Calculated properties

We ran r2SCAN on a neutral O vacancy (1-fold site) in NiRe2O8 [P-3m1] (cell size N_atoms = 33) and found that its total magnetization of the cell is 6 μB and its largest atomic spin magnetic moment is 1.697 μB.

When Br replacing F (3-fold site) in Na2CrF4 [P21/c] (1 out of 16) is calculated with PBEsol, the total magnetization of the cell is 16 μB and the largest atomic spin magnetic moment is 3.186 μB.